DFT results

Compound, Space group, System, Method, Remark, Result
Y2SnC, P63/mmc, "(11-20)-oriented surface, 9.0 Å film", r2SCAN+SOC, -, γ_surf 1.3 J m-2
Mn2CoGa, F-43m, "substitutional vanadium on the cobalt site, 1 in 8", r2SCAN+rVV10, doubtful, net spin magnetization integrated over the cell 60.03 Bohr magnetons; largest local magnetic moment (spin contribution) 3.688 Bohr magnetons
Bi2Si3O9, P63/m, "substitutional germanium on the oxygen site (next to 2 Si), 1 in 18", DFT-HSE06, doubtful: the cell isn't fully relaxed, calculated largest energy gap near the Fermi level 2.392 eV; calculated energy of the lowest unoccupied state relative to the highest occupied state 2.392 eV
ordered Ga0.6Al0.4P0.4Sb0.6, Cm, -, PBEsol+D3(BJ), doubtful: it includes the strain energy of another functional's geometry, E_form -0.2 eV/atom
ordered ZnS0.25Se0.5Te0.25, R3m, "substitutional arsenic on the sulfur site, 1 in 4", DFT-r2SCAN, doubtful, net spin magnetization integrated over the cell 0.481 Bohr magnetons; largest local magnetic moment (spin contribution) 0.051 Bohr magnetons
Ca2CdO3, Immm, "(001)-oriented surface, 20.0 Å film", DFT (LDA), -, electron affinity χ 2.3 eV
LaTa2Ru3, P4/mmm, -, r2SCAN+SOC, -, average DOS within approximately ±0.2 eV of the Fermi level 0.634 states/eV per atom
Sr2Pd6Ge3, P31m, -, OFR2, -, average DOS within approximately ±0.4 eV of the Fermi level 0.495 states/eV per atom
ZrPtSi, P-62m, "(10-10) surface, 3.8 Å film", r2SCAN+D3(BJ), doubtful, electron work function 4.7 eV
Sn2GeSi2C, Cm, -, DFT-PBEsol, doubtful: the cell and its end members may not have kept one structure, ΔE_mix vs. Cm Ge3Si2C and Cm Sn3Si2C 80.76 meV atom⁻¹
CrN, I4/m, "(110) surface, 15.9 Å film", DFT-HSE06, doubtful: it includes the strain energy of another functional's geometry, γ_surf 1.3 J m-2
Sr3Au4Cu2, C2/m, "(110) surface, 8.3 Å film", HSE12s, -, electron work function 3.0 eV
MgRuGa, -, "(110) film, about 14 Å thick, with Al for the outermost Ga", SG4, -, average DOS within approximately ±0.2 eV of the Fermi level 0.552 states/eV per atom
Bi2PbSnO6, R3, -, DFT-r2SCAN, -, volume per atom 16 A^3/atom
A15 Nb3Ge, -, "substitutional scandium on the germanium site, 1 in 8", BEEF-vdW, -, average DOS within approximately ±0.4 eV of the Fermi level 1.030 states/eV per atom
Hf4ZrSTe9, -, "neutral Hf vacancy (site 2 of 4) in a sheet, 30-atom cell, from the pure elements", rev-vdW-DF2, doubtful: it includes the strain energy of another functional's geometry, ΔE_f 4.2 eV